* polar o-phase of Hf0.5Zr0.5O2 (Pca2_1) with Ge substituting 6.25% of the cations and 3.12% of the O sites left vacant without charge compensation, zero pressure, single Hf15Zr15Ge2O62 SQS realization, uniform (no nucleation or domain walls) switching through the tetragonal phase: HSE06 on r²SCAN+rVV10 geometries (remark: not checked against measurements; the tetragonal structure is distorted; the reversed state isn't stable) barrier to reach the tetragonal phase 28.3 meV per formula unit
* pristine molybdenum (110) substrate, surface Mo atom (bonded to 10 Mo, and to C and Si of the adsorbate; 0.1 Å above the adsorbate-free surface's top heavy atom) beside reacted SiMe3(NMe2) (split into C4H12NSi (on Mo) and CH3 (on Mo)), at a coverage of 0.89/nm²: r²SCAN ΔSCF on r²SCAN+rVV10 geometries (remark: its lab check passed, but had no case like this; other products may be lower) Fermi-referenced Mo 3d5/2 XPS binding energy calibrated to a single measured peak 227.79 eV, Mo 3d5/2 BE shift from the substrate signal -0.11 eV, initial-state contribution to the Mo 3d5/2 core-level shift relative to the substrate peak 0.02 eV, final-state contribution to the Mo 3d5/2 core-level shift relative to the substrate peak -0.13 eV
* short-circuited Pt(001)/PbTiO3(001)/Pt(001) capacitor with a tetragonal P4mm film, 16 cation planes thick, ending in TiO2 below and PbO above, fcc Pt strained to fit the film, abrupt single-domain model, polarized away from the top interface: HSE06 band edges on the r²SCAN+rVV10 line-up (remark: this method missed its lab check; a band edge is near the Fermi level in r2SCAN+rVV10, so carriers may spill into the film) electron Schottky barrier height with polarization pointing away from the interface 1.66 eV, electron barrier height for polarization directed toward the interface 0.56 eV, hole injection barrier at the electrode from which the polarization points away 1.23 eV, hole Schottky barrier height with polarization pointing toward the interface 2.33 eV
* clean Pt(111) compared with amorphous SiO2 with an OH density of 4.1 nm⁻², initial uptake of MoCl5 after the inhibitor acetylacetone (enol) (100 Pa; a layer with a one-molecule gap in each cell wherever it stays), 10 Pa precursor partial pressure: transition-state theory on r²SCAN+rVV10 (no better than guessing on published processes) (remark: this method missed its lab check on sticking probabilities; first steps on ideal surfaces, not a film's selectivity; one patch of a glass that a learned potential made; the slab has a lower form; this approach missed its lab check on selectivity; uptake on Pt(111) may be too high; uptake on SiO2 may be too low) log10 of the Pt(111)/SiO2 uptake rate ratio at 250 °C 1.0, log10 of the Pt(111)/SiO2 uptake rate ratio at 400 °C 1.8, log10 of the Pt(111)/SiO2 uptake rate ratio at 550 °C 2.2
* α-alumina in R-3c, Pd_Al center, overall spin moment 1 μB when the defect charge is 0, 2 μB when it is -1: HSE06 (remark: such values missed their lab check) emission linewidth at 0 K for electron capture by the 0 charge state 0.79 eV
* GaN with dual cation substitution by Mg (12.5%) and Si (12.5%) in the layered-hexagonal (h-BN-type) phase, layers held planar, zero stress, one Ga36Mg6Si6N48 special quasirandom structure (SQS): r²SCAN+rVV10 CN_eff(N) 3.7, mean bond length around N 1.934 Å
* the gas-phase silylation WOF4 + SiH4 → WO(SiH3)F3 + HF: PW6B95-D3(BJ)//ωB97X-D3(BJ) (ωB97X-V for some structures) (remark: not checked against measurements) activation enthalpy at 298 K relative to the separated reactants on the singlet surface 186.8 kJ/mol
* bismuth ad-atom on a single freestanding sheet of 2H-phase MoSe2: HSE06 (remark: the defect holds the carrier little better than the perfect sheet does; the carrier is lower when delocalised; such values missed their lab check) E(0/-) - E_VBM 2.29 eV, E_CBM - E(0/-) -0.31 eV, CTL (0/-1) w.r.t. vacuum -3.43 eV
* α-cristobalite SiO2(101) with 4.9 F per nm², etch step (*O)3SiF + CF4(g) → (*O)2SiF2 + *OCF3 (CF4 breaking the Si-O back bond), 1.63 nm² cell: rev-vdW-DF2//r²SCAN+rVV10 (remark: not checked against measurements) adsorption energy ΔE_ads of the unreacted species (more negative = more strongly bound) -0.17 eV, ΔE (separated reactants → product) 0.58 eV
* N on O's site in amorphous In-Ga-Zn oxide (In:Ga:Zn = 10:1:1), charge +1, as N bonded to an O, with O bonded to Ga at 1.93 Å, In at 2.42 Å, and N bonded to In at 2.13 Å, In at 2.15 Å, In at 2.29 Å: r2SCAN (remark: a learned potential made the glass) interatomic distance of the O–N bond 1.516 Å, wavenumber of the highest harmonic normal mode of the defect in a frozen host 785 cm-1, Bader charge on that O atom -0.91 e, Bader charge on that N atom -0.86 e
* TiB2(0001)/w-Al0.75Sc0.25N(0001)/TiB2(0001) junction in short circuit with B termination of both electrodes, t = 8 cation layers, ordered zigzag chains of minority cations, TiB2 (AlB2 type) strained to film, monodomain, abrupt interfaces: r²SCAN+rVV10 (remark: not checked against measurements; the electrode is strained by up to 6.8%) through-thickness electric field in the film (positive along P, negative against it) 7.5 MV/cm
* (0001)-oriented wurtzite-type AlN between Ru(0001) electrodes at zero bias, 6 cation planes thick, hcp Ru strained to fit the film, abrupt single-domain model: r²SCAN+rVV10 (remark: not checked against measurements; the film is so thin that its interfaces distort its middle) P_⊥ (E = 0, mid-film structure, vs. layered hexagonal) 135.6 μC/cm², out-of-plane strain at the film centre with respect to bulk constrained to the same in-plane lattice 0.0 %